Computed values

Within r2SCAN, Zr2Nb2Au in I4/mmm is found to have an energy of formation of -0.27 eV/atom.

cubic TiPd₃Se₄ in P4̄3m was studied in r2SCAN+rVV10, where its energy of formation equals -0.53 eV/atom.